Crystal  Space group  Case  Theory  Remark  net magnetization [Bohr magnetons per atom]
GdScSi  I4/mmm  (100) surface, 4.2 Å film  HSE06  -  2.67
Co2Ni3Pt5Cu6  P1, #1  -  PBEsol  -  0.36
CoPt2Pd  R-3m, #166  -  r2SCAN  -  0.78
VCl3  C2/m, #12  two-dimensional structure, 1-layer  rVV10  -  0.50
MnFe8  I4/mmm, #139  (110) slab, 17.7 Å thick film  PBEsol  -  2.00
Zr5RuFe4  P4/mmm, #123  (101) slab, 12.4 Å thick film  HSE06  -  0.55
Ti2Cu3Si  P6_3/mmc, #194  (10-10) slab, 8.4 Å thick film  HSE06  -  0.50
Ta3Nb2Fe  Cmmm, #65  (010) slab, 13.5 Å thick film  HSEsol  doubtful  0.28
NaCuF3  Pnma  -  PBEsol  doubtful: it relaxed to a cell whose proportions differ from the given one's by over 8%  0.20
MnFeCo4Pd2Ni8  Fmmm  -  PBEsol  -  1.12
ErRu2Si2  I4/mmm  (100) surface, 4.1 Å film  PBEsol  -  0.49
ScInCrF6  C2, #5  (100) slab, 11.6 Å thick film  PBEsol  -  0.44